PBEsol+D3 run on Mg2Cd3S3Se2 in R3m, (11-20) surface, 6.2 Å film finished: electron affinity χ = 3.5 eV
HISS+SOC run on Al1 Cu2 In1 Te4 (100) surface in #82, film 6.1 angstroms in thickness finished: theoretical min. direct gap = 1.660 eV
sX-LDA run on ZnGaAsS in R3m, (11-20) surface, 17.6 Å film finished: valence band maximum below the vacuum level = 5.7 eV
PBEsol+DMFT run on Co1 Hf2 Ir2 Ni1 Zr2 in #115 finished: theoretical bandgap energy = 0.0 eV
DFT-r2SCAN run on VSn2O6 in C2/m finished: harmonic mean of the directional hole effective masses = 2.232 m_e, shear modulus (VRH average) = 63.15 GPa, polycrystalline Young's modulus (Hill) = 166.2 GPa, highest spin magnetic moment among all atomic sites = 0.881 μB, mixing energy relative to SnO₂ and VO₂ in the C2/m structure = 37.21 meV per atom, polycrystalline Poisson's ratio ν (Hill average) = 0.316
DFT-HSE06 run on Ni1 Si1 in #59, substitutional cobalt on the silicon site, with 25% cobalt finished: D(E) averaged from about 0.4 eV below to about 0.4 eV above EF = 0.437 states/eV per atom
DFT-r2SCAN run on Cr3Si4 in I4/mmm, Ga substituting for Si (next to 6 Cr and 4 Si), 1 in 20 finished: lattice constant a = 3.029 Å, c = 17.79 Å, doped-site bond distance d_avg, averaged over the 10 nearest neighbours = 2.534 Å, relative change in mean atomic volume = 0.603 %
r²SCAN+rVV10 run on O5 Sc2 Sr2 (010) surface in #12, film 6.2 angstroms in thickness finished: surface energy = 1.2 J m⁻²
DFT-PBEsol run on K4PbF6 in R-3c, neutral Cu interstitial, 44-atom cell finished: largest displacement of a host atom = 3.213 Å
PET-OMat-S (machine-learned potential) run on As2 Bi2 Hf3 Zr1 (112̄0) surface in #156, film 9.8 angstroms in thickness finished: surface energy = 1.2 J m⁻²
DFT-PBEsol run on N2 S1 Te2 Y4 in #12 finished: lowest Γ-point phonon frequency excluding acoustic modes (imaginary reported as negative) = 70.28 cm⁻¹
DFT-HSE06 run on Nb1 V2 in #227, substitutional titanium on the niobium site, on 1 of 8 sublattice sites (remark: doubtful: it includes the strain energy of another functional's geometry) finished: substitution energy E_sub = 0.6 eV
rVV10 run on Mo3 S10 W2 in #8, 2D sheet, number of layers: 1 finished: valence band maximum below the vacuum level = 6.0 eV
OFR2 run on NbW3S6Se2 in P-6m2 finished: D(E) averaged from about 0.4 eV below to about 0.4 eV above EF = 0.226 states/eV per atom
OFR2 run on ZrRhAl5 in P4/mmm, neutral Rh interstitial, 28-atom cell, from the pure elements (remark: doubtful: it includes the strain energy of another functional's geometry) finished: formation energy = -1.2 eV
DFT-PBEsol run on As1 Br1 Mg1 Te2 in #12 (remark: doubtful) finished: harmonic mean of the directional hole effective masses = 0.359 m_e